tetragonal Ta5Mn4Co (P4/mmm) by r²SCAN -> polycrystalline shear wave velocity 2.939 km s⁻¹, θD from the mean sound velocity 403.2 K
Zr4PtIn2Ga (I4mm) by PET-MAD-S 1.6 (machine-learned potential) -> polycrystalline shear wave velocity 2.003 km s⁻¹, θD from the mean sound velocity 245.6 K
triclinic Mg2ZnCdO4 (P-1) by SevenNet-0 (machine-learned potential) -> polycrystalline shear wave velocity 3.199 km s⁻¹, θD from the mean sound velocity 482.6 K
C5H9Br4Hg2NO2 (P1) by rVV10 (remark: doubtful: the cell isn't fully relaxed) -> polycrystalline shear wave velocity 1.186 km s⁻¹, θD from the mean sound velocity 161.8 K